Calculated properties

Formula, Case, Method, Remark, Result
the reaction MoH(EtCp)* → MoH* + (EtCp)* on Mo(110), -, harmonic transition-state theory on optB88-vdW//rev-vdW-DF2, the same calculation in rev-vdW-DF2 missed its lab check on barriers; the saddle has no imaginary mode on a rigid slab, "log10 of the rate constant of the forward reaction in s⁻¹ at 200 °C 8.1; log10 of the rate constant of the forward reaction in s⁻¹ at 300 °C 9.0; log10 of the rate constant of the forward reaction in s⁻¹ at 400 °C 9.6; log10(k_rev/s⁻¹) at 300 °C, per site at unit coverages 10.2"
bare ruthenium(0001), "reaction Ru(tmm)(CO)3 → C7H5O3Ru* + H* (by C-H scission; Ru(tmm)(CO)3 = tricarbonyl(trimethylenemethane)ruthenium) at a full inhibitor layer of acetic acid (bound by AcOH → C2H3O2* + ½ H2; 7.6 per nm²), less one molecule per cell,, 1.57 nm² cell, gas at 10 Pa", transition-state theory on optB88-vdW//r2SCAN+rVV10, not checked against measurements; assumes that the H is carried off; with estimated vibrations, "log10 of the site-normalized net reaction rate in s⁻¹ at 150 °C, with competing channels neglected -21.2; log10 of the site-normalized net reaction rate in s⁻¹ at 250 °C, with competing channels neglected -17.4; log10 of the site-normalized net reaction rate in s⁻¹ at 350 °C, with competing channels neglected -14.7"
the reaction Al(C2H5)3F* + TiF3* → Al(C2H5)2F* + Ti(C2H5)F3* on Al-terminated Al3Ti(110), -, optB88-vdW//rev-vdW-DF2, this method puts whole depositions too far uphill, energy of reaction with all species adsorbed separately -0.69 eV
an isolated pair of neutral O and Ne atoms, "lowest electronic state found, relative to the separate atoms", scalar-relativistic r2SCAN, not checked against measurements, interaction energy at a separation of 0.07 Å 10407.7 eV; interaction energy at a separation of 0.1 Å 6186.0 eV; interaction energy at a separation of 0.125 Å 4335.8 eV; interaction energy at a separation of 0.15 Å 3187.8 eV; interaction energy at a separation of 0.2 Å 1920.3 eV; interaction energy at a separation of 0.25 Å 1262.4 eV
amorphous InGaZnO4 with a low mass density of 5.53 g cm⁻³, "In atom (neighbours O at 2.06, 2.06, 2.11, 2.13 and 2.23 Å; H at 2.11 Å; nearest metal Zn at 3.11 Å; 2.11 Å from the defect) at interstitial H (charge 0; as H on metal; nearest metals In at 2.1 Å, In at 2.7 Å, In at 2.8 Å, Zn at 3.0 Å and In at 3.4 Å)", r2SCAN meta-GGA, a learned potential made the glass; this form is never the stable one in HSE06, spin-up minus spin-down s-electron count in the atomic PAW sphere -0.009 electrons; spin-up minus spin-down p occupancy of the atom's PAW sphere -0.002 electrons; nd↑ − nd↓ in the atom's PAW sphere 0.011 electrons
free film of polar orthorhombic (Pmn21) HfO2, "bare, from bulk and surface energies alone", PBEsol on r2SCAN+rVV10 geometries, the same calculation in r2SCAN+rVV10 missed its lab check; rough under about 2 nm, thickness below which it is more stable than the monoclinic (P21/c) phase (at that phase's density) 0.85 nm
the reaction Rh(acac)(cod)* → Rh(cyclo[CH2CH2CHCHCH2CHCHCH])(acac)* + H* on Rh(111) precovered with 2.5 CH3 per nm², "1.57 nm² cell, acac: acetylacetonate, cod: 1,5-cyclooctadiene", harmonic transition-state theory on rev-vdW-DF2, "this method missed its lab check on clean surfaces' barriers; the search may have missed a lower arrangement of the layer; any barrier to entering the layer is left out; may be too fast, as any rise to the separated fragments isn't counted", decadic logarithm of the reactive sticking coefficient at 300 °C in the absence of blocking by the layer 0.0
gaseous HfH(NMe2)3, -, PBE0-D3(BJ), -, μ 2.06 D; HOMO level -6.21 eV; calculated E_LUMO − E_HOMO 5.93 eV; zero-point vibrational energy 656.1 kJ/mol; standard molar entropy S°_m(298 K) 531 J/(mol K); calculated harmonic wavenumber of the strongest IR absorption band 2972 cm⁻¹
Ag substituting for Si at the (110) twin boundary in MnP-type NiSi, one solute atom per 0.68 nm², r2SCAN meta-GGA, not checked against measurements, "lowest segregation energy, referenced to a substitutional site in bulk NiSi (negative values favour segregation) -0.52 eV"
interstitial O in amorphous In-Ga-Zn-O with an In:Ga:Zn atomic ratio of 4:1:1, "at a site where it rests at charge 0 as a peroxide ion, with O bonded to In at 2.22 Å, In at 2.30 Å, In at 2.30 Å, and O bonded to In at 2.16 Å, In at 2.17 Å", HSE06 (relaxed in HSE06), "a learned potential made the glass; not checked against measurements, and a related check on crystals missed; the RPA puts such levels lower in energy; one site in one model; includes a lasting rearrangement of the glass", (-2/0) defect level below the bottom of the conduction band 0.60 eV
an extra Ge atom in organosilicate glass (SiCOH) with two methyl groups to three Si, "charge +2, mean over cells' lowest sites", r2SCAN meta-GGA, the glass is a bond-switching model, QTAIM charge of Ge 1.43 e; total magnetic moment 0 Bohr magnetons
Cu2O(100) with 5.6 bridging OH per nm² (a model of copper's native oxide), "reaction Hf(NMe2)4 → Hf(NMe2)3* + NMe2* (Hf(NMe2)4 = tetrakis(dimethylamido)hafnium) at a full inhibitor layer of aniline (bound by aniline + OH* → C6H6N* + H2O; 4.2 per nm²), 1.43 nm² cell, gas at 10 Pa", transition-state theory on r2SCAN+rVV10, "not checked against measurements; from a constrained structure, not a true saddle; with estimated vibrations", "log10(A / s⁻¹) for the reaction from the adsorbed state at 250 °C 9.9; log10 k_fwd (k_fwd in s⁻¹, adsorbed reactant) at 250 °C -38.4"
Cl/ML-MoS2 at 11.5 Cl per nm², "reaction HCl(g) → Cl(surface) + 1/2 H2(g), 1.40 nm² cell", r2SCAN+rVV10, "not checked against measurements; a rebuilt layer, which a real surface needn't reach", mean reaction energy between zero coverage and this coverage 0.92 eV
free pair of neutral fluorine and yttrium atoms, "lowest electronic state found, spin-unrestricted", scalar-relativistic LDA, unlike r2SCAN's, difference between the numbers of majority- and minority-spin electrons at 0.7 Å 2
In2O3 in the amorphous phase, "In atom (bonded to 5 O and 1 H; to 6 O without the defect; 2.00 Å from the defect) at an O vacancy holding two H (charge +2; as one H on metal and a hydroxyl; the missing O was bonded to 4 In; nearest metals In at 1.9 Å, In at 2.2 Å, In at 2.3 Å, In at 2.5 Å and In at 3.7 Å)", r2SCAN meta-GGA, "such values missed their lab check, which had only other elements; a learned potential made the glass", quadrupole coupling constant C_Q of ¹¹⁵In 216 MHz; quadrupolar asymmetry 0.48
unsupported 8-cation-layer Hf0.5Zr0.5O2 (-111) slab cleaved from the monoclinic P21/c phase, "Hf and Zr in alternate planes, with 4 H2O taken up on each face per 44 Å² cell", r2SCAN+rVV10, not checked against measurements; some molecules are loosely bound and turn easily; sensitive to the arrangement of H, "size of the vacuum-level shift from one face to the other 0.05 eV; ionisation energy minus that of the adsorbate-free film (taken from the bulk valence band edge, mean of both sides) -1.67 eV"
the gas-phase dissociative ionization e⁻ + WSF3 → WSF2⁺ + F + 2 e⁻, -, B2GP-PLYP-D3(BJ)//ωB97X-D3(BJ), not checked against measurements; spin-contaminated, thermodynamic threshold energy at 0 K 13.67 eV
gaseous NCl, name: nitrogen monochloride, ωB97X-D3(BJ), -, distance between the nitrogen and chlorine atoms 1.606 Å
"hydroxylated wurtzite ZnO(0001), with 5.6 bridging OH per nm²", "reaction O-H* + HfCl4 → O-HfCl3* + HCl (first ligand exchange), 1.08 nm² cell", HSE06-D3(BJ)//r2SCAN+rVV10, not checked against measurements; the polar slab has an unscreened field, "ΔE_rxn from the separated reactants to the separated products -2.26 eV; reaction energy from separated reactants to separated products, best site found -2.73 eV"
gas-phase reaction Si(CH3)3(NHSi(CH3)3) + Si(OH)(NH2)3 → Si(CH3)3(OSi(NH2)3) + Si(CH3)3(NH2), second reactant: a molecular model of a silanol on nitride; surface modeled: silicon nitride, transition-state theory with Eckart tunneling on PW6B95-D3(BJ)//ωB97X-D3(BJ), not checked against measurements, "log10 rate constant (cm3 molecule-1 s-1, 100 °C, high-P limit) -29.5; log10 rate constant (cm3 molecule-1 s-1, 200 °C, high-P limit) -27.0; log10 rate constant (cm3 molecule-1 s-1, 300 °C, high-P limit) -25.3; log10 rate constant (cm3 molecule-1 s-1, 400 °C, high-P limit) -24.2"
amorphous SiO2 film surface with an areal OH density of 4.1/nm², "reaction CH3O3S* + H* → MeSO3H at a full inhibitor layer of methanesulfonic acid (bound by MeSO3H + OH* → CH3SO3* + H2O; 3.4 per nm²), 1.45 nm² cell", r2SCAN+rVV10, one patch of a glass that a learned potential made; the slab has a lower form, Bader charge on the reacting Si atom in the transition state 3.36 e; Bader charge on the reacting H atom in the transition state 0.64 e
subsurface interstitial B under the Al(111) surface, "2.0 B atoms/nm², most stable site 2.15 to 4.3 Å deep", rev-vdW-DF2, "this method missed its lab check on pure metals; reference state: a whole plane shifted sideways, so it may depend on the slab's size", energy relative to the adsorbed state B* -0.16 eV
adsorbed zinc cluster of 3 atoms on clean AlN(10-10), "lowest form found, unreacted with the surface", rev-vdW-DF2, the same calculation in r2SCAN+rVV10 missed its lab check; the flat form isn't level, "island binding energy per atom with respect to well-separated adatoms (> 0 if bound) 0.03 eV; single-atom removal energy, referenced to an isolated adatom on the surface 0.12 eV; energy per atom relative to the bulk metal 0.33 eV; per-atom atomization energy of the supported cluster, to free atoms and the bare surface 0.78 eV"
the gas-phase dissociative electron attachment e⁻ + CHFCl2 → CHFCl⁻ + Cl, -, r2SCAN-D4//ωB97X-D3(BJ), not checked against measurements, thermodynamic threshold energy at 0 K 2.35 eV